First-principles data

We ran WC on the (110) surface of Pb4SnS5 (space group I4/m) (6.6 Å film) and found that its electron affinity χ is 3.22 eV.

When a two-dimensional (2D) nanosheet of Mo3S3SeTe2 (space group Cm) (2-layer) is calculated with HSE12s (remark: doubtful), the electron affinity χ is 3.41 eV.

We ran HISS on the (110) surface of Cs2RbGaF6 (space group Fm-3m) (6.5 Å film) and found that its electron affinity χ is 1.23 eV.

When a two-dimensional (2D) nanosheet of GeAs2 (space group Pbam) (2-layer) is calculated with r2SCAN+D3(BJ)-ATM, the electron affinity χ is 4.01 eV.

We ran BEEF-vdW on the (1 0 0) Ga3N2P surface (space group Imm2) (slab thickness = 5.1 Å) and found that its electron affinity χ is 4.41 eV.

When the (11-20) HgZn3STe3 surface (space group P3m1) (slab thickness = 4.2 Å) is calculated with HSE, the electron affinity χ is 2.94 eV.

We ran optB88-vdW on the (0 1 0) KHO surface (space group P21/c) (slab thickness = 9.8 Å) and found that its electron affinity χ is 0.62 eV.

We ran vdW-DF on the (010) surface of SrMgZn2F8 (space group Cmmm) (10.6 Å film) and found that its electron affinity χ is 2.84 eV.

We ran HSE on the (1 1 0) ordered In0.5Al0.5S surface (space group C2/m) (slab thickness = 10.1 Å) and found that its electron affinity χ is 4.18 eV.

When the (0 1 0) CsPbAs surface (space group R3m) (slab thickness = 6.5 Å) is calculated with HSE, the electron affinity χ is 2.30 eV.

When the (11-20) ordered Hg0.2Zn0.8Te surface (space group R3m) (slab thickness = 8.7 Å) is calculated with GGA-PBEsol, the electron affinity χ is 3.72 eV.

In the lab, ZnTe (zincblende, F-43m) shows an electron affinity of 3.53 eV (300 K). We ran PBEsol+U on the (1 0 0) ZnTe surface (space group Pmmn) (slab thickness = 8.6 Å) and found that its electron affinity χ is 3.66 eV.

When the (1 1 0) Pb2Sn4S3Se3 surface (space group P2/m) (slab thickness = 10.8 Å) is calculated with HSEsol, the electron affinity χ is 4.22 eV.

When the (11-20) B4P2AsSb surface (space group R3m) (slab thickness = 8.4 Å) is calculated with vdW-DF2, the electron affinity χ is 4.93 eV.

We ran WC on the (1 0 0) Ag2TeI4 surface (space group I4/m) (slab thickness = 16.0 Å) and found that its electron affinity χ is 5.02 eV.

When a two-dimensional (2D) nanosheet of Ge2AlTaO6 (space group R3) (2-layer) is calculated with mTASK (remark: doubtful), the electron affinity χ is 2.51 eV.

When the (0 0 1) CuTa2O6 surface (space group P-1) (slab thickness = 17.8 Å) is calculated with r2SCAN+D3(BJ)-ATM (remark: not the ground state), the electron affinity χ is 3.93 eV.

When the (0 1 0) RbHgF2Br surface (space group P21/m) (slab thickness = 7.3 Å) is calculated with GGA-PBEsol, the electron affinity χ is 3.69 eV.

When the (0 1 0) KNaPdS2 surface (space group Cmc21) (slab thickness = 11.0 Å) is calculated with HSE, the electron affinity χ is 2.96 eV.

When a two-dimensional (2D) nanosheet of NaSnBr3 is calculated with vdW-DF3-opt1, the electron affinity χ is 4.20 eV.

When the (100) surface of Pb7Se6Te (space group C2/m) (13.6 Å film) is calculated with DFT-LDA, the electron affinity χ is 3.88 eV.

When the (0 1 0) Ga4AlAsSb4 surface (space group Cm) (slab thickness = 4.3 Å) is calculated with r²SCAN, the electron affinity χ is 3.76 eV.

We ran HSE on a two-dimensional (2D) nanosheet of In5GaTeSe5 (remark: doubtful) and found that its electron affinity χ is 3.99 eV.

When a sheet of In2Te3 (space group C2/m) (1 layer) is calculated with HSE06+D3, the electron affinity χ is 3.84 eV.

We ran HSE on the (11-20) YbZn2As2 surface (space group P-3m1) (slab thickness = 4.1 Å) and found that its electron affinity χ is 2.90 eV.

When the (0 1 0) BeZnTe2 surface (space group Pna21) (slab thickness = 16.5 Å) is calculated with GGA-PBEsol, the electron affinity χ is 3.27 eV.

We ran DFT-LDA on a (001) slab of AgCl (t ≈ 8 Å, outermost Ag atoms replaced with Na) and found that its electron affinity χ is 2.32 eV.

We ran HSEsol on a (010) film of BaZnP (about 12 Å thick (on the ordered crystal's own axes), with Cu for the outermost Zn) and found that its electron affinity χ is 2.10 eV.

When a two-dimensional (2D) nanosheet of GaAlS3 (space group Cmc21) (2-layer) is calculated with r2SCAN+D3(BJ), the electron affinity χ is 3.72 eV.

When the (010) surface of Fr2Na3I5 (space group C2/m) (9.9 Å film) is calculated with HSE03, the electron affinity χ is 1.95 eV.

When the (100) surface of Cu2GeS3 (space group Imm2) (3.7 Å film) is calculated with HSE, the electron affinity χ is 3.72 eV.

We ran HSE on the (010) surface of Mg2GeO4 (space group Pbam) (9.0 Å film) and found that its electron affinity χ is 2.50 eV.